First-principles data

## rhombohedral Mg$_{2}$AsBiO$_{6}$ (R3)
HSEsol results
computed min. direct gap: 4.005 eV
directionally averaged hole effective mass (harmonic mean): 2.073 m_e

## La2LuSn2 (Immm)
HSE06 hybrid DFT results
elastic-constant Debye temperature T$_{D}$: 242.6 K

## Zr3AlC (Pm-3m)
DFT (PBEsol) results
remark: without LO-TO splitting
ω$_{max}$(Γ): 609 cm⁻¹

## orthorhombic Ce$_{2}$PdPt$_{5}$Al$_{4}$ (Cmmm)
HSE06 hybrid DFT results
magnetization M: 0.2 μ_B/atom

## tetragonal Au$_{3}$PSe$_{4}$ (I$\bar{4}$2m)
DFT-LDA results
computed energy gap: 0.0 eV

## trigonal ZrCo$_{2}$Sb$_{2}$ (P$\bar{3}$m1), 6 GPa
r2SCAN meta-GGA results
unit-cell edge length a: 4.270 Å
lattice constant c: 5.521 Å
density: 8.620 g cm⁻³
average nearest-neighbor distance ⟨d$_{NN}$⟩: 2.558 Å
minimum first-shell distance around Sb: 2.509 Å
longest Sb–neighbour distance in the first coordination sphere: 2.597 Å

## Y4SiO8 (C2/m), at 6 GPa
SevenNet-l3i5 (machine-learned potential) results
cell volume per atom: 13 A^3/atom

## Co3Sn2AgIn2 (R3m), on the lattice of Co3Ni2AgIn2
r2SCAN meta-GGA results
average nearest-neighbor distance ⟨d$_{NN}$⟩: 2.581 Å
Sn-site bond length averaged over the 14 nearest neighbours: 2.820 Å